DFT results

| crystal | space group | theory | result |
|---|---|---|---|
| In1 Nb1 O8 Ta1 Y1 | P2 | DFT (r2SCAN) | density 6.734 g/cm^3; average nearest-neighbor distance ⟨dNN⟩ 1.964 angstrom; a 5.003 angstrom; unit-cell edge length b 5.746 angstrom; unit-cell edge length c 5.199 angstrom; β angle of the conventional unit cell 92.69 ° |
| MgZnO2 | R-3m | DFT-PBEsol | density 5.294 g/cm^3; average nearest-neighbor distance ⟨dNN⟩ 2.111 angstrom |
| As1 Fe1 O3 | R3m | DFT-PBE | density 4.458 g/cm^3; average nearest-neighbor distance ⟨dNN⟩ 1.862 angstrom; a 5.587 angstrom; unit-cell edge length c 7.390 angstrom; avg. NN distance at the As site (3 neighbors) 1.847 angstrom |
| Al1 B5 N3 P3 | P3m1 | r²SCAN+D3(BJ) | density 3.130 g/cm^3; average nearest-neighbor distance ⟨dNN⟩ 1.729 angstrom; a 2.785 angstrom; unit-cell edge length c 17.07 angstrom; mean distance between the Al site and its first-shell neighbors 1.975 angstrom |
| HgCdSe2 | P3m1 | DFT-PBEsol | density 6.823 g/cm^3; average nearest-neighbor distance ⟨dNN⟩ 2.647 angstrom; a 4.329 angstrom; unit-cell edge length c 7.062 angstrom; avg. NN distance at the Cd site (4 neighbors) 2.643 angstrom |
| Mo1 Si4 Zr3 | Pm | DFT-PBE | density 5.957 g/cm^3; average nearest-neighbor distance ⟨dNN⟩ 2.567 angstrom; a 5.217 angstrom; unit-cell edge length b 3.785 angstrom; unit-cell edge length c 6.805 angstrom; β angle of the conventional unit cell 91.23 ° |
| Ta4NbP5 | P-6m2 | DFT-PBEsol | density 10.41 g/cm^3; average nearest-neighbor distance ⟨dNN⟩ 2.519 angstrom; a 3.284 angstrom; unit-cell edge length c 16.59 angstrom; avg. NN distance at the P site (6 neighbors) 2.519 angstrom |
| Mo1 S3 Se1 Sn1 | P3m1 | PBE+D3(BJ) | density 5.367 g/cm^3; average nearest-neighbor distance ⟨dNN⟩ 2.528 angstrom; a 3.373 angstrom; unit-cell edge length c 12.24 angstrom; avg. NN distance at the Sn site (6 neighbors) 2.628 angstrom |